Formula & System & Functional & Bader charge of Mo (ground state) [e] & Bader charge of Mo (with the core hole, counting its charge) [e] \\
\hline
clean (110) surface of molybdenum & surface Mo atom (bonded to 10 Mo, and to N of the adsorbate; 0.1 Å above the adsorbate-free surface's top heavy atom; one of 2 alike) beside intact adsorbed N2H4, adsorbed at an areal density of 0.89/nm² & r2SCAN on r2SCAN+rVV10 geometries & 0.15 & -0.29 \\